Within r2SCAN + T-matrix, Cu on Mg's site in MgO [Fm-3m] (charge -1) (remark: not checked against measurements; the defect's scattering is probably a little low; a charged defect's resonance can depend on the cell's size) is found to have a lowest resonance frequency of phonon scattering from scattering phase shifts, sharp and broad resonances alike of 3.2 THz.

Within ωB97M-V/SMD//B3LYP-D4, silicon oxidation by aqueous H2SO5 in the cluster approximation (Si-Si bond of SiH(SiH3)(OH)-SiH3) (stepwise oxidation mechanism, with 3 additional explicit waters, etchant as a preformed complex at 1 M) (remark: this method missed its lab check; probably too high, as this functional overestimates saddles with a long O-O bond) is found to have a gas-phase electronic contribution to the activation free energy at 25 °C of 78.1 kJ mol⁻¹, a continuum solvation contribution to ΔG‡ at 25 °C of -30.8 kJ mol⁻¹, a ZPE part of the Gibbs barrier (25 °C) of -3.3 kJ mol⁻¹, a finite-temperature enthalpy correction to the Gibbs free energy barrier (without ZPVE) at 25 °C of 3.7 kJ mol⁻¹ and a −TΔS‡ at 25 °C of 44.3 kJ mol⁻¹.